Calculated properties

r²SCAN run on IrTi2Ba4O10 (Cmce) finished: net magnetic moment μ = 0.00 μB/atom
r²SCAN run on Mn2CaSi2C (P4/mmm) finished: net magnetic moment μ = 0.00 μB/atom
r2SCAN+U run on CrNbO4 (chromium niobate) (Pbcn) finished: net magnetic moment μ = 0.00 μB/atom
r2SCAN+rVV10 run on BaNiNpSe3 (Cmcm) finished: net magnetic moment μ = 0.50 μB/atom
r2SCAN+U run on TlCuOsO5 (C2/c) finished: net magnetic moment μ = 0.00 μB/atom
r2SCAN+U+rVV10 run on K2MoCl6 (potassium hexachloromolybdate(IV)) (C2/m) finished: net magnetic moment μ = 0.00 μB/atom
r2SCAN+U run on NpSrCsCl6 (P-31c) finished: net magnetic moment μ = 0.44 μB/atom
r²SCAN run on RuLa2Ba (R3m) finished: net magnetic moment μ = 0.01 μB/atom
r2SCAN+U run on W3Ba2O10 (C2/m) finished: net magnetic moment μ = 0.00 μB/atom
r²SCAN run on Cr5Rh6Si (Immm) finished: net magnetic moment μ = 0.00 μB/atom
r²SCAN run on EuKP3O9 (P-6c2) finished: net magnetic moment μ = 0.50 μB/atom
r2SCAN+rVV10 run on NpCoCsS3 (Cmcm) finished: net magnetic moment μ = 0.00 μB/atom